DFT-HSE06 predicts that the Alᵢ defect in ordered Hf₀.₅Zr₀.₅O₂ [Cmmm, orthorhombic] (Δμi = 0 for all elements, relative to the elemental phases) (remark: a lower state may be missing; not checked against measurements) has a formation energy with Fermi level in mid gap of -2.82 eV, a most stable charge with Fermi level in mid gap of 3 e, a formation energy with Fermi level at valence band top (charge +3) of -10.79 eV and a formation energy with Fermi level at valence band top (charge +2) of -5.88 eV.
HSE06 ΔSCF on r²SCAN+rVV10 geometries gives a surface O atom (bonded to H and Si, and to Ta of the adsorbate; donating an H bond to O; 0.2 Å above the adsorbate-free surface's top heavy atom) beside intact adsorbed TaCl5 on α-quartz SiO2(0001) with 9.7 geminal silanols per nm² (coverage 0.70 per nm²) (remark: its lab check passed, but had no case like this) a core-level O 1s binding energy (from the vacuum level of the adsorbate-free surface, calibrated to one measured line) of 539.10 eV and a core-level O 1s binding-energy shift (relative to the substrate's own line) of 1.12 eV.
DFT-r2SCAN gives a Zn atom (bonded to 4 O; 3.35 Å from the defect) at interstitial H (charge -1; as H on metal; nearest metals Ga at 1.6 Å, Ga at 2.0 Å, Ga at 2.8 Å, Zn at 3.3 Å and In at 3.4 Å) in low-density a-InGaZnO₄ (ρ = 4.75 g/cm³) (remark: such values missed their lab check; a learned potential made the glass; usually not the lowest form at this charge) a quadrupole coupling C_Q of ⁶⁷Zn of -18.7 MHz and a field-gradient asymmetry η of 0.28.
optB88-vdW//r²SCAN+rVV10 predicts that the reaction HfCp(NMe2)3 → Hf(NMe2)3* + C5H5* (HfCp(NMe2)3 = (cyclopentadienyl)tris(dimethylamido)hafnium) on H-terminated Ru(0001) with one H atom in every fcc hollow (1.01 nm² surface unit cell) (remark: r2SCAN+rVV10 missed its lab check on barriers; a lower, reacted state exists; crowded by its periodic images) has an activation barrier (from the adsorbed state) of 1.85 eV.
spin-polarized r²SCAN+rVV10 on geometries relaxed without spin gives (0001)-oriented wurtzite AlN between short-circuited (001)-oriented VN electrodes (8 cation layers thick, rock-salt VN strained to match the film, abrupt interfaces, single domain) (remark: the same calculation in HSE06 missed its lab check; the electrode is strained by up to 7.3%; an electrode reconstructed; sensitive to spin) an electron barrier (interface that the polarization points away from) of 2.17 eV, an electron barrier (interface that the polarization points toward) of 2.12 eV, a hole barrier (interface that the polarization points away from) of 2.77 eV and a hole barrier (interface that the polarization points toward) of 2.81 eV.
DFT-r2SCAN gives cobalt at a Σ5 coincidence-site-lattice symmetric tilt boundary in fcc Cu, (310) plane and [001] tilt axis (substituted for Cu, areal solute concentration 1.24 atoms/nm²) a shortest Co-Cu distance of 2.58 Å, a Bader charge of the Co solute of 0.33 e, an expansion normal to the boundary, relative to the clean one of 0.01 Å and a magnetic moment of the Co solute of 1.98 μB.
PBEsol on rescaled r²SCAN geometries predicts that a freestanding (111) thin film (t = 3 nm) of Mo [Im3̄m, cubic] (33 atomic layers thick, [101̄] transport direction, T = 300 K) (remark: not checked against measurements) has a ballistic conductance per width of 20.6 G₀/nm, a ballistic conductance per cross-sectional area of 0.536 ×10¹⁵ S/m², a ratio to the bulk's ballistic conductance per area of 0.434 and a ratio to the bulk's conductivity (at the same constant relaxation time) of 0.206.
ωB97M-V//ωB97X-D3(BJ) predicts that the gas-phase dissociative ionization e⁻ + 1-C4F8 → CF2CFCF2⁺ + CF3 + 2 e⁻ (parent molecule: octafluoro-1-butene) has a thermochemical threshold energy at 0 K of 11.48 eV.
r²SCAN ΔSCF on r²SCAN+rVV10 geometries predicts that an O atom (bonded to C, and to Si of the surface) of intact adsorbed butanal on amorphous Si₃N₄ (NH₂: 4.3 nm⁻², NH: 4.3 nm⁻²) (adsorbate coverage of 0.86 per nm²) (remark: not checked against measurements; one small patch, and a learned potential made the glass; the surface is metastable, as it has a lower form; at best metastable, as a reacted form is lower) has a core-level O 1s binding-energy shift (relative to O bonded to C in gaseous butanal) of -3.09 eV, an initial-state part of the O 1s shift (relative to O bonded to C in gaseous butanal) of -1.42 eV and a final-state (screening) part of the O 1s shift (relative to O bonded to C in gaseous butanal) of -1.67 eV.
DFT-r2SCAN gives the Yᵢ defect in diamond cubic Si (minimum-energy configuration at every charge state) a lowest principal value of the elastic dipole (positive if it expands the crystal) (charge +2, Fermi level at the valence band top) of 15.2 eV, a middle principal value of the elastic dipole (positive if it expands the crystal) (charge +2, Fermi level at the valence band top) of 16.1 eV and a highest principal value of the elastic dipole (positive if it expands the crystal) (charge +2, Fermi level at the valence band top) of 16.1 eV.
a collision-limit estimate on ωB97M-V//PBE0-D3(BJ) with Lindemann falloff gives the gas-phase reaction Al(N(CH3)2)2(CH3) → Al(N(CH3)2)2 + CH3 (remark: not checked against measurements) a log10 of an upper bound on the rate constant in s⁻¹ (300 °C, in 100 Pa of N2) of -15.5.
r²SCAN+rVV10 predicts that the reaction H* + H* → H2(g) (recombinative desorption) at the two atoms of one dimer (Si-H and Si-H) on otherwise clean Si(001)-2×1 with one As atom replacing the atom at the nearest equivalent top site not bonded to the site (surface cell area 2.36 nm²) (remark: not checked against measurements) has a reaction energy (to the separated products) of 2.14 eV, a reaction energy (to the adsorbed products, before desorption) of 2.08 eV and a desorption energy of the gaseous product of 0.05 eV.
PBEsol ΔSCF on r²SCAN+rVV10 geometries predicts that a C atom (in C2H6Al; bonded to 3 H and Al; one of 2 alike) of reacted AlMe3 (split into C2H6Al (on Ge) and CH3 (on Ge)) on bare Ge(100), with buckled dimers (p(2×2)) (coverage 0.78 per nm²) (remark: not checked against measurements; other products may be lower) has a core-level C 1s binding-energy shift (relative to C bonded to 3 H and Al in gaseous AlMe3) of -1.09 eV.
PBE0-D3(BJ)/SMD//B3LYP-D4 gives OH⁻-mediated Sc–O bond scission in the Sc₂O₃ model cluster Sc(OH)F(H₂O)-OSc(OH)₂(H₂O) in water (3 extra explicit H2O, [etchant] = 1 M, hydrolysis pathway) (remark: this method missed its lab check; the change with temperature is unreliable; the metal has fewer neighbors than in many solids, so may react far more easily than its film; the metal may hold too few waters; ωB97M-V's barriers on metals are below measured ones; forms with a further bridge, which can be much lower, were left out) a log10 of the Eyring rate per bond in s⁻¹ (80 °C, 1 mol/L of etchant) of 7.1.
r²SCAN on r²SCAN+rVV10 geometries predicts that an isolated slab of 4 cation layers cleaved from bulk rutile GeO₂ (P42/mnm) along the (110) plane (both faces substituted, each with 2 × (NH instead of O) per 36 Å², 2×1 cell) (remark: not checked against measurements) has a surface energy (mean of both faces, relative to the crystal and free NH3 and H2O at 0 K) of 1.3 J/m², an energy relative to the bulk rutile (P42/mnm) phase and free NH3 and H2O at 0 K of 370.0 meV per cation and an energy change from the bare film (per O replaced by NH, taking up NH3 and giving off H2O, negative if favorable) of 0.187 eV.
DFT-r2SCAN predicts that the Bᵢ defect in monoclinic HfO₂ [P2₁/c, monoclinic] (defect charge of -1) has a Bader charge of O (one atom 1.4 Å from the defect's centre) of -1.51 e, a Bader charge of Hf (mean over 2 atoms 2.3 Å from the defect's centre) of 2.46 e, a Bader charge of O (one atom 2.3 Å from the defect's centre) of -1.27 e, a Bader charge of Hf (one atom 2.4 Å from the defect's centre) of 2.56 e, a Bader charge of O (one atom 2.7 Å from the defect's centre, the lower in value of 2 sorts there) of -1.35 e and a Bader charge of O (one atom 2.7 Å from the defect's centre, the higher in value of 2 sorts there) of -1.29 e.